The reaction Ru(tmm)(CO)3 → Ru(tmm)(CO)2* + CO* (Ru(tmm)(CO)3 = tricarbonyl(trimethylenemethane)ruthenium) at a full inhibitor layer of butylamine (bound by BuNH2 → C4H10N* + ½ H2; 5.6 per nm²) on bare TiN(100) (1.78 nm² cell) was studied in r²SCAN+rVV10 (remark: not checked against measurements; from a constrained structure, not a true saddle), where its apparent activation energy relative to the separated reactants equals 3.57 eV and its ΔE‡ shift of the TS level by the inhibitor (inhibited − uninhibited, best site on each) equals 4.34 eV.
an O vacancy with added NH near the a-Al₂O₃/a-InGaZnO₄ interface (2.0 angstroms inside the Al₂O₃ (amorphous) from interface 1) was studied in HSE06 hybrid DFT (remark: one site in one model; the glass itself may hold the carrier; includes a wider rearrangement of the stack; this method missed its lab check), where its thermodynamic transition level ε(+2/0) relative to the valence band maximum of amorphous InGaZnO₄ equals 1.73 eV.
A Zn atom (bonded to 4 O; 3.82 Å from the defect) at an O vacancy holding two H (charge 0; as two H on metals; the missing O was bonded to 2 In and 2 Zn; nearest metals Zn at 1.9 Å, Zn at 2.3 Å, In at 2.4 Å, In at 2.6 Å and Zn at 2.7 Å) in a-In-Zn-O (cation ratio In:Zn = 1:3) was studied in LAK on r²SCAN geometries (remark: such values missed their lab check; a learned potential made the glass; includes a lasting rearrangement of the glass), where its ⁶⁷Zn quadrupolar coupling constant C_Q equals 16.9 MHz.
the gas-phase ligand exchange Ru(C2H5)Cp(CO)2 + SiH2Cl2 → RuHCp(CO)2 + SiHCl2CH2CH3 was studied in ωB97X-D3(BJ), where its activation entropy at 298 K and 1 bar relative to the separated reactants on the singlet surface equals -192.1 J/(mol K) and its ZPE(TS) − ΣZPE(isolated reactants) for the singlet path equals 1.6 kJ/mol.
Within RPBE//rev-vdW-DF2, cleavage of Ti(C₂H₄)F₃* into TiF₃* and C₂H₄* on γ-TiAl(110) terminated by Al (remark: this method puts whole depositions too far uphill; may include the slab's own magnetism) is found to have a surface reaction energy ΔE, each adsorbate in its own cell of 0.85 eV.
the reaction CH2C(CH2)CH2O* + O* → CH2C(CH2)CHO* + OH* on Ru(0001) was studied in r²SCAN+rVV10//rev-vdW-DF2 (remark: not checked against measurements), where its surface reaction energy ΔE, each adsorbate in its own cell equals 0.44 eV.
The reaction N-H* + MoCl5 → N-MoCl4* + HCl at a full inhibitor layer of (dimethylamino)trimethylsilane (bound by SiMe3(NMe2) + H* → SiC3H9* + C2H7N; 2.5 per nm²) on a-Si₂N₂O (NH₂: 1.7 nm⁻², OH: 3.4 nm⁻², NH: 3.4 nm⁻²) (surface cell area 1.18 nm², p = 10 Pa) was studied in transition-state theory on rev-vdW-DF2//r²SCAN+rVV10 (remark: not checked against measurements; its edge-sharing tetrahedra may be unusually reactive; one patch of a glass that a learned potential made; the slab has a lower form; with estimated vibrations), where its log10 of the net turnover frequency in s⁻¹ at 250 °C, neglecting competing reactions equals -5.1, its log10 of the net turnover frequency in s⁻¹ at 400 °C, neglecting competing reactions equals -4.7 and its log10 of the net turnover frequency in s⁻¹ at 550 °C, neglecting competing reactions equals -4.4.
gaseous ReO2Cl⁻ (doublet, anion of: chlorodioxorhenium) was studied in ωB97X-D3(BJ), where its harmonic vibrational frequency of mode 1 of 6 (ascending order) equals 149 1/cm, its harmonic vibrational frequency of mode 2 of 6 (ascending order) equals 169 1/cm, its harmonic vibrational frequency of mode 3 of 6 (ascending order) equals 272 1/cm, its harmonic vibrational frequency of mode 4 of 6 (ascending order) equals 381 1/cm, its harmonic vibrational frequency of mode 5 of 6 (ascending order) equals 938 1/cm and its harmonic vibrational frequency of mode 6 of 6 (ascending order) equals 1032 1/cm.
Within r²SCAN-D4/SMD//B3LYP-D4 with no outer waters, the aqueous conversion of [Ti(H2NSO3)(OH)3(H2O)2] (distorted octahedral, singlet, ligand bound by 1 amide N) to [Ti(H2NSO3)(OH)3(H2O)2] (octahedral, singlet, ligand bound by 1 sulfuryl O) (ligand, in any protonation state: sulfamate) (remark: not checked against measurements) is found to have a standard Gibbs energy change (ΔG°, 25 °C) of -9.9 kJ/mol.
Within RPBE//rev-vdW-DF2, the reaction SiI2N(CH3)2* → N(CH3)2* + SiI2* on Si-terminated C49-TiSi2(021) (axes a < c < b) (remark: not checked against measurements; an adsorbate has partly split) is found to have a surface reaction energy ΔE, each adsorbate in its own cell of -0.34 eV.
Within CCSD(T)//ωB97X-D3(BJ), the gas-phase ion-pair dissociation e⁻ + GeClI₃ → GeI₃⁺ + Cl⁻ + e⁻ (remark: not checked against measurements) is found to have a thermochemical reaction threshold ΔE(0 K) of 7.53 eV.
Si in place of one Mo atom 4.6 Å below the Mo/Si-terminated tetragonal MoSi2(110) surface was studied in rev-vdW-DF2 (remark: this method missed its lab check on pure metals), where its E_f(Si_Mo) with respect to solid Si and Mo equals 4.41 eV.
Within r2SCAN meta-GGA, an O atom (neighbours Zn at 1.95 Å (which has 4 O), Zn at 1.96 Å (4 O), Zn at 2.05 Å (4 O), In at 2.23 Å (6 O); 2.9 Å from the defect) at an O vacancy (charge +2; the missing O was bonded to 2 In and 2 Zn; nearest metals In at 2.0 Å, Zn at 2.3 Å, Zn at 2.3 Å, In at 3.0 Å and Zn at 3.4 Å) in a-In–Ga–Zn–O with cation ratio In:Ga:Zn = 3:1:1 (remark: such values missed their lab check; a learned potential made the glass; includes a lasting rearrangement of the glass) is found to have a ¹⁷O quadrupolar coupling constant C_Q of -2.80 MHz and an asymmetry parameter η of the electric field gradient tensor of 0.15.
Within HSE06 hybrid DFT, Ge on Si's site next to interstitial Cr in diamond cubic Si in Fd-3m (charge +1, spin 5/2, about C2v symmetry, nucleus: Cr with 9 Si at 2.47 to 2.76 Å and 1 Ge at 2.78 Å, part of the defect and with the most spin) (remark: transition-metal guests' couplings missed their lab check; the orbital term is left out, and may be large) is found to have an isotropic ⁵³Cr hyperfine coupling constant of 17.9 MHz and an anisotropic hyperfine constant b of ⁵³Cr (A∥ = a + 2b) of -0.08 MHz.
a pair of neutral Cr and Lu atoms in vacuum (lowest-energy electronic solution found, vs. two non-interacting atoms) was studied in scalar-relativistic LDA (remark: not checked against measurements), where its interaction potential at an internuclear distance of 0.7 Å equals 624.2 eV, its interaction potential at an internuclear distance of 0.8 Å equals 349.9 eV, its interaction potential at an internuclear distance of 0.9 Å equals 199.7 eV, its interaction potential at an internuclear distance of 1 Å equals 116.9 eV, its interaction potential at an internuclear distance of 1.1 Å equals 69.64 eV and its interaction potential at an internuclear distance of 1.2 Å equals 41.52 eV.
An Au substitutional on Ga in monoclinic indium gallium zinc oxide InGaZnO₄ in P2/m, no. 10 (Ga and Zn ordered in rows, charge +1, spin 1/2, about Cs symmetry, nucleus: O with 2 Ga at 1.90 Å and 1 Zn at 2.02 Å, 2.64 Å from the atom with the most spin, mean of 2 alike) was studied in r²SCAN on HSE06 geometries, where its nuclear quadrupole coupling constant of ¹⁷O equals 4.73 MHz and its Voronoi spin population of the atom equals 0.024 electrons.
the Cu adatom defect in free-standing monolayer MoSe₂ (2H phase) was studied in dielectric-dependent range-separated hybrid r²SCAN (remark: such values missed their lab check), where its (0/1+) donor level above the valence band equals 1.40 eV, its (0/1+) donor level below the conduction band equals 1.03 eV and its charge-state transition energy E(+1/0) on the absolute vacuum scale equals -4.58 eV.
B33 TiNi (geometry optimized at the r²SCAN level, axis convention a < c < b) was studied in PBEsol + Boltzmann transport with a constant mean free path (remark: the same calculation in r2SCAN missed its lab check), where its effective carrier density derived from the magnitude of the averaged Hall coefficient at 295 K equals 5.95 ×10²² cm⁻³ and its 295 K Hall mobility per nm of MFP equals 0.516 cm²/Vs.
Within HSE06 hybrid DFT, an H atom in an interstitial position near the boundary between orthorhombic Hf₀.₅Zr₀.₅O₂(100) and amorphous SiO₂ (1.4 Å into the amorphous SiO2 from interface 2, bonded to 1 O at charge +1, bonded to 1 Hf + 1 Zr at charge -1, Fermi level at the VBM of orthorhombic Hf0.5Zr0.5O2, against H2 molecules) (remark: one site in one model; not checked against measurements) is found to have a ΔEf, charge state +1 of -3.98 eV.
Within transition-state theory on ωB97M-V//r²SCAN+rVV10 with a CCSD(T) cluster correction, the etch step (*N)2(*NH)Si(NH2) + HF(g) → (*N)2(*NH)SiF + NH3(g) (HF replacing NH2) on β-Si₃N₄(0001) with 6.0 × 10^14 cm⁻² NH₂ and 6.0 × 10^14 cm⁻² NH (1.50 nm² surface cell) (remark: r2SCAN+rVV10 missed its lab check on barriers) is found to have a log10 of the reaction rate per free site (s⁻¹) from the gas at 1 Torr and 250 °C of -1.8, a log10 of the reaction rate per free site (s⁻¹) from the gas at 1 Torr and 600 °C of -0.1, a log10 of the first-order rate constant in s⁻¹ for reaction of the adsorbed reactant at 25 °C of -4.9, a log10 of the first-order rate constant in s⁻¹ for reaction of the adsorbed reactant at 250 °C of 2.5 and a log10 of the first-order rate constant in s⁻¹ for reaction of the adsorbed reactant at 600 °C of 6.5.
An O atom (of a hydroxyl; neighbours Zn at 2.08 Å (which has 5 O), Zn at 2.10 Å (4 O), In at 2.35 Å (3 O); H at 0.969 Å; 0.97 Å from the defect) at interstitial H (charge -1; as a hydroxyl; nearest metals Zn at 2.3 Å, Zn at 2.5 Å, Zn at 2.6 Å, In at 2.9 Å and Zn at 2.9 Å) in amorphous In-Ga-Zn oxide (In:Ga:Zn = 1:1:2) was studied in HSE06 on r²SCAN geometries (remark: such values missed their lab check; a learned potential made the glass; it may ionize in a larger cell; metals trap two of the electrons, and in HSE06 such forms are almost never as stable as charge +1; includes a lasting rearrangement of the glass), where its ¹⁷O quadrupolar coupling constant C_Q equals -6.77 MHz and its asymmetry parameter η of the electric field gradient tensor equals 0.46.
An O atom (neighbours Ga at 1.80 Å (which has 4 O), Zn at 1.92 Å (4 O), Zn at 1.97 Å (5 O); H at 2.25 Å; 2.24 Å from the defect) at an O vacancy holding two H (charge +1; as two H on metals; the missing O was bonded to 2 Ga and 2 Zn; nearest metals Ga at 2.2 Å, Zn at 2.4 Å, Ga at 2.4 Å, Zn at 2.6 Å and Ga at 3.6 Å) in amorphous Ga-Zn oxide (Ga:Zn = 2:1) was studied in LAK on r²SCAN geometries (remark: a learned potential made the glass; this form is never the stable one in HSE06), where its A_iso(¹⁷O) equals -44.9 MHz, its principal ¹⁷O hyperfine coupling constant of smallest magnitude equals -26.0 MHz, its ¹⁷O hyperfine coupling Ayy (intermediate-magnitude principal value) equals -26.3 MHz and its principal ¹⁷O hyperfine coupling constant of largest magnitude equals -82.6 MHz.
The reaction Si-H + HBr → Si-Br + H2 of one molecule with one Si-H bond in Si₃₆N₂₂C₂₈H₅₄ model of a-SiCN:H at 39 at% H (at one 1.49 Å bond picked as typical, with the attacked Si bonded to 2 H and 2 C, and the leaving H to 1 Si, with the molecule beside it, before it reacts) was studied in r²SCAN+rVV10 (remark: the glass is a bond-switching model), where its q_Bader(attacked Si) equals 2.70 e, its Bader charge on the leaving H atom equals -0.66 e, its net Bader charge on the reacting molecule's Br equals -0.18 e and its AIM charge on the hydrogen atom being transferred equals 0.16 e.
the loss of F⁻ from SnH₂F on gas-phase electron attachment to leave neutral SnH₂ was studied in CCSD(T)//ωB97X-D3(BJ) (remark: not checked against measurements), where its thermochemical reaction threshold ΔE(0 K) equals 0.51 eV.